Computed values

Calculations on Y2PtPdP2 in P-6m2 with HSE12s yield a calculated band gap Eg of 0.00 eV.